DFT results

SiH2* → SiH* + H* on C49 TiSi2(021) (Si-terminated, a < c < b setting); harmonic transition-state theory on rev-vdW-DF2 (remark: this method missed its lab check on barriers); log10 of the forward rate constant in s⁻¹ (200 °C) 11.7; log10 of the forward rate constant in s⁻¹ (300 °C) 12.0; log10 of the forward rate constant in s⁻¹ (400 °C) 12.2; log10 of the backward rate constant in s⁻¹ (300 °C, per site at unit coverages) 7.4
breakup of surface-bound CH3OH into adsorbed CH3 and OH fragments on the (111) face of rhodium already carrying 6.0 CO per square nanometer, slab area 1.01 × 10⁻¹⁴ cm² per cell; harmonic transition-state theory on rev-vdW-DF2 (remark: this method missed its lab check on clean surfaces' barriers); log10 of the forward rate constant in s⁻¹ (200 °C) -3.6; log10 of the forward rate constant in s⁻¹ (300 °C) -0.8; log10 of the forward rate constant in s⁻¹ (400 °C) 1.2; log10 of the backward rate constant in s⁻¹ (300 °C, per site at unit coverages) -0.3; log10 of the reaction probability per collision from the gas (300 °C, if the layer doesn't block it) -8.6